First-principles data

Na₃Ni₂(SO₄)₂F₃ (Fmm2) | r²SCAN | ΔEf: -1.9 eV per atom
HfInB (P6̄m2) | r²SCAN | ΔEf: -0.6 eV per atom
ordered AuI₁.₅Br₀.₅ (P1̄) | optB86b-vdW | ΔEf: 0.0 eV per atom
CsFeO2 (Fd-3m) | r²SCAN+rVV10 | ΔEf: -1.8 eV per atom